Q: What does SevenNet-l3i5 (machine-learned potential) give for Ni9CaSr2 in R3m?
A: The formation energy is -0.1 eV per atom.

Q: What does SCAN+rVV10 give for ordered Mg0.25Hg0.25Zn0.5Te in P3m1 (remark: doubtful: it includes the strain energy of another functional's geometry)?
A: The formation energy is -0.5 eV per atom.